Calculated properties

Task: estimate the harmonic transition-state theory on RPBE//rev-vdW-DF2 result for Al(CH3)F* dissociation into AlF* and CH3* on Mo(321).
Answer: 200 °C forward rate constant, log10(k/s⁻¹) 12.2, 300 °C forward rate constant, log10(k/s⁻¹) 12.2, 400 °C forward rate constant, log10(k/s⁻¹) 12.3 and log10 kb (s⁻¹ per site, unit coverages) at 300 °C 6.6

Task: estimate the r2SCAN+rVV10 result for a surface Al atom (bonded to 6 Ni and 3 Al, and to Cl of the adsorbate; 0.1 Å above the adsorbate-free surface's top heavy atom; one of 4 alike) beside intact adsorbed SnCl4 on bare NiAl(110) (coverage 1.08 per nm²) (remark: partly dissociated, with a bond stretched by over 18%; at best metastable, as a reacted form is lower).
Answer: shortest Al-Ni bond distance 2.49 angstrom, maximum Al–Ni bond length 2.61 angstrom, minimum Al–Al bond length 2.88 angstrom, maximum Al–Al bond length 3.00 angstrom and Al–Cl bond length to the adsorbate 2.26 angstrom

Q: What does r2SCAN-D4//ωB97X-D3(BJ) give for the gas-phase dissociation SiH3(iPr) → SiH3 + iPr (remark: not checked against measurements)?
A: The bond strength (BDE, 0 K) is 3.05 eV.

Task: estimate the r2SCAN-D4//ωB97X-D3(BJ) result for the gas-phase dissociative ionization e⁻ + SeH(SMe) → Se(SMe)⁺ + H + 2 e⁻ (remark: not checked against measurements).
Answer: thermochemical threshold Eth(0 K) 11.14 eV

Q: What does PBEsol give for Fe on Co's site in hcp Co [P63/mmc]?
A: The solute local moment is 2.4 μB and the defect-induced change in total magnetic moment is 0.7 μB.

Q: What does RPBE//rev-vdW-DF2 give for the reaction Al(dmap)(CH3)2* → Al(CH3)2* + dmap* on Al-terminated θ-CuAl2(001) (dmap: 1-dimethylamino-2-propoxide) (remark: this method puts whole depositions too far uphill)?
A: The reaction energy for separately adsorbed reactants and products is 0.27 eV.

Task: estimate the HSE06 on r2SCAN geometries result for an O atom (bonded to 3 In and 1 Ga; 3.52 Å from the defect) at interstitial H (charge -1; as a hydroxyl; nearest metals Zn at 2.4 Å, Ga at 2.5 Å, In at 2.6 Å, In at 2.7 Å and Zn at 3.0 Å) in a-InGaZnO4 cooled at a rate of 3 × 10¹² K/s (remark: such values missed their lab check; a learned potential made the glass; it may ionize in a larger cell; metals trap two of the electrons, and in HSE06 such forms are almost never as stable as charge +1; includes a lasting rearrangement of the glass).
Answer: C_Q(¹⁷O) -2.90 MHz

Q: What does PBE0-D3(BJ) give for the gas-phase reaction SiF2 → SiF + F?
A: The Si-F bond length to the leaving ligand in the reactant is 1.602 angstrom, the total bond order to the leaving ligand (Wiberg-Mayer analysis) is 0.76, the relaxed force constant of the dissociating bond is 484 N/m, the net Bader charge on the leaving group in the reactant is -0.87 e and the electronic bond dissociation energy without fragment relaxation is 626 kJ/mol.

Q: What does RPBE//rev-vdW-DF2 give for the reaction 3 MoOCl4(g) + SiCl4(g) + 11 H2(g) → Mo3Si(s) + 16 HCl(g) + 3 H2O(g) (remark: this method missed its lab check, putting depositions too far uphill)?
A: The ΔE_elec of reaction is 3.55 eV, the Gibbs free energy of reaction at 200 °C and 1 bar partial pressure of each gas is 0.84 eV, the Gibbs free energy of reaction at 300 °C and 1 bar partial pressure of each gas is 0.16 eV and the Gibbs free energy of reaction at 400 °C and 1 bar partial pressure of each gas is -0.50 eV.

Task: estimate the LDA + Landauer transport result for Co at the Σ7 (321)[-111] symmetric tilt grain boundary in fcc Rh (substituting for Rh, 3.7 solute atoms per nm²) (remark: the same calculation in r2SCAN missed its lab check on pure metals' clean boundaries; what a magnetic solute adds depends strongly on the functional; may not be converged).
Answer: AR_↑ 0.891 fΩ m² and specific resistance, ↓ spin channel only 1.01 fΩ m²

Task: estimate the rev-vdW-DF2//r2SCAN+rVV10 result for the reaction O-H* + MoCl5 → O-MoCl4* + HCl at a full inhibitor layer of butylphosphonic acid (bound by BuPO3H2 + OH* → PC4H10O3* + H2O; 5.6 per nm²), less one molecule per cell, on Cu2O(100) with 5.6 bridging OH per nm² (a model of copper's native oxide) (1.43 nm² cell) (remark: not checked against measurements; a surface atom is drawn up, over an unknown barrier; the reference layer relaxed to a lower form).
Answer: ΔEr for non-interacting reactants going to non-interacting products 1.15 eV

Task: estimate the r2SCAN result for a Ga atom (bonded to 4 O; 3.73 Å from the defect) at an O vacancy holding two H (charge +2; as one H on metal and a hydroxyl; the missing O was bonded to 1 Ga and 3 Zn; nearest metals Ga at 1.8 Å, Zn at 2.1 Å, Zn at 2.3 Å, Zn at 2.8 Å and Zn at 3.3 Å) in non-crystalline In–Ga–Zn oxide with [In]:[Ga]:[Zn] = 1:3:6 (remark: such values missed their lab check; a learned potential made the glass; the structure isn't a minimum in HSE06).
Answer: NQCC C_Q for Ga-71 10.9 MHz and asymmetry ηQ of the quadrupole coupling tensor 0.31

Task: estimate the rev-vdW-DF2 result for atomic F on the Si-terminated CoSi2(111) surface (2.0 F atoms/nm², most stable site).
Answer: largest host-lattice atomic displacement u_max 0.07 angstrom and host strain energy E_strain 0.09 eV

Q: What does r2SCAN-D4/SMD//B3LYP-D4 give for aqueous-phase Ge–Si bond scission in the SiGe cluster model Ge(SiH3)(OH)2-SiH3 by HO2⁻ without O–O cleavage in the anion (explicit solvation by 3 further H2O, 1 mol dm⁻³ etchant, by an associative mechanism) (remark: this method missed its lab check; ωB97M-V's barriers for Ge and SiGe are far above those from measured etch rates)?
A: The overall free-energy barrier ΔG‡ (25 °C, largest climb from the reactants or any earlier minimum) is 78.0 kJ/mol and the log10(k_Eyring/s⁻¹) per bond at 25 °C with 1 mol/L etchant is -0.9.

Task: estimate the vdW-DF2 result for EtSH adsorbed on bare β-Mo2N(001) (coverage 0.69 per nm², intact) (remark: the same calculation in r2SCAN+rVV10 missed its lab check; the surface is metastable, as it has a lower form; at best metastable, as a reacted form is lower in r2SCAN+rVV10).
Answer: adsorption energy (negative if bound) -0.89 eV

Q: What does binary-encounter-Bethe (BEB) theory on Hartree-Fock orbitals with an ωB97M-V threshold give for gaseous CrI3 (name: chromium triiodide) (remark: not checked against measurements; its ionization threshold is unsure; Hartree-Fock's electronic state may differ from DFT's)?
A: The σ_max (total electron-impact ionization) is 18.0 Å² and the incident electron energy at maximum ionization cross section is 56 eV.

Task: estimate the transition-state theory on optB88-vdW//r2SCAN+rVV10 result for Mo(CO)6 adsorbed on β-Si3N4(0001) slab with surface densities of 6.0 nm⁻² for Cl and 6.0 nm⁻² for NH (supercell area 1.50 nm², p_gas = 10 Pa) (remark: not checked against measurements).
Answer: common logarithm of the fraction of sites occupied by the intact molecule at equilibrium at 250 °C, disregarding reactions -8.9

Q: What does r2SCAN give for an O atom (neighbours Ga at 1.87 Å (which has 4 O), In at 2.04 Å (4 O), In at 2.20 Å (4 O); 2.53 Å from the defect) at an O vacancy (charge 0; the missing O was bonded to 3 In; nearest metals In at 1.8 Å, In at 2.0 Å, In at 2.0 Å, Ga at 3.2 Å and In at 3.6 Å) in amorphous In-Ga oxide (In:Ga = 1:1) (remark: such values missed their lab check; a learned potential made the glass)?
A: The C_Q(¹⁷O) is 5.87 MHz and the asymmetry ηQ of the quadrupole coupling tensor is 0.10.

Q: What does ωB97M-V//ωB97X-D3(BJ) give for the gas-phase dissociative electron attachment e⁻ + ZnEt(NMe2) → Zn(NMe2) + C2H5⁻ (remark: not checked against measurements)?
A: The thermochemical threshold Eth(0 K) is 3.23 eV.

Q: What does DD-r2SCAN give for the As(Si)-N(O) associate in alpha-quartz silica (lowest formation energy configuration for each q) (remark: not checked against measurements)?
A: The relaxation volume ΔV_rel of the 0 charge state is -0.2 Å^3, the strain derivative of the formation energy in charge state 0 under tensile biaxial strain in the (001) plane is 4 meV/%, the dE_f/dε for uniaxial stress ∥ [100] (ε > 0 in tension, q = 0, min. over orientations) is -3 meV/% and the highest slope of formation energy vs. tensile strain among defect orientations, uniaxial stress along [100], charge 0 is 12 meV/%.

Q: What does r2SCAN+rVV10 give for atomic N adsorbed on TiN(111), with a full layer of NH in the places of the next N (adsorbate surface density 1.08 × 10¹⁸ m⁻²) (remark: an idealized termination; a bond of the surface opens)?
A: The d_min(N_ads-Ti_surf) is 1.99 angstrom and the shortest bond length between adsorbate N and surface N is 1.36 angstrom.

Q: What does scalar-relativistic r2SCAN give for an isolated Ne⁰–W⁰ atom pair (most stable electronic state found, plus sign indicates excess positive charge on the W side)?
A: The dipole at 0.25 Å internuclear separation is -0.62 D, the dipole at 0.3 Å internuclear separation is 1.99 D, the dipole at 0.35 Å internuclear separation is 0.15 D, the dipole at 0.4 Å internuclear separation is -0.23 D, the dipole at 0.45 Å internuclear separation is -0.82 D and the dipole at 0.5 Å internuclear separation is -1.88 D.

Task: estimate the B2GP-PLYP-D3(BJ)//ωB97X-D3(BJ) result for gaseous SiMe3(NCO) (name: (isocyanato)trimethylsilane) (remark: not checked against measurements; the ion is at best metastable).
Answer: negative-ion vertical detachment energy 1.02 eV

Q: What does PBEsol on rescaled r2SCAN geometries give for the Mn-H pair (Mn on Cu's site and interstitial H) in Cu [Fm-3m] (108-site supercell, 1.80 Å apart, sharing 3 host neighbours, H beside 3 Cu) (remark: not checked against measurements)?
A: The binding energy Eb (positive values indicate an attractive interaction) is -0.179 eV.